Aurivillius-phase SrBi<sub>2</sub>Ta<sub>2</sub>O<sub>9</sub> in Cmc2<sub>1</sub> by r²SCAN (remark: or more) -> largest principal value of the conduction-band effective mass tensor 50 m0
YI<sub>3</sub> in R-3 by a calculation of effective masses (r²SCAN on HSE06+D3's structure, without spin-orbit coupling) (remark: or more) -> largest principal value of the conduction-band effective mass tensor 50 m0
CsAuI2Br in I4/mmm by r²SCAN+rVV10 (remark: or more) -> largest principal value of the conduction-band effective mass tensor 50 m0
WO2Br2 in Cc by a calculation of effective masses (r²SCAN on HSE06+D3's structure, without spin-orbit coupling) (remark: or more) -> largest principal value of the conduction-band effective mass tensor 50 m0
TlCrSnS<sub>4</sub> in P2/m by r²SCAN+rVV10 (remark: or more) -> largest principal value of the conduction-band effective mass tensor 50 m0
TlBa<sub>2</sub>Ta<sub>3</sub>O<sub>10</sub> in P4/mmm by r²SCAN (remark: or more) -> largest principal value of the conduction-band effective mass tensor 50 m0
WSi2N4 in R3m by r²SCAN (remark: or more) -> largest principal value of the conduction-band effective mass tensor 50 m0, energy separation to the next band at the valence band maximum 3.00 eV
Sr<sub>4</sub>SnS<sub>5</sub> in Imm2 by a calculation of effective masses (r²SCAN on HSE06's structure, without spin-orbit coupling) (remark: or more) -> largest principal value of the conduction-band effective mass tensor 50 m0, effective hole mass m<sub>h</sub>* along the direction of largest mass 50 m0
Ba<sub>4</sub>ZnTiTa<sub>2</sub>O<sub>12</sub> in P4/mmm by r²SCAN (remark: or more) -> largest principal value of the conduction-band effective mass tensor 50 m0
CaPbI<sub>4</sub> in Pmma by r²SCAN (remark: or more) -> largest principal value of the conduction-band effective mass tensor 50 m0
Bi2Zn5S8 in P-4m2 by r²SCAN+rVV10 (remark: or more) -> largest principal value of the conduction-band effective mass tensor 50 m0, effective hole mass m<sub>h</sub>* along the direction of largest mass 50 m0
Y<sub>2</sub>Se<sub>3</sub>Br in Immm by r²SCAN (remark: or more) -> largest principal value of the conduction-band effective mass tensor 50 m0, effective hole mass m<sub>h</sub>* along the direction of largest mass 50 m0
AgNO3·H2O in C2 by r²SCAN (remark: or more) -> largest principal value of the conduction-band effective mass tensor 50 m0, effective hole mass m<sub>h</sub>* along the direction of largest mass 50 m0
NaLaPdO3 in C2/m by a calculation of effective masses (r²SCAN on HSE06's structure, without spin-orbit coupling) (remark: or more) -> largest principal value of the conduction-band effective mass tensor 50 m0, effective hole mass m<sub>h</sub>* along the direction of largest mass 50 m0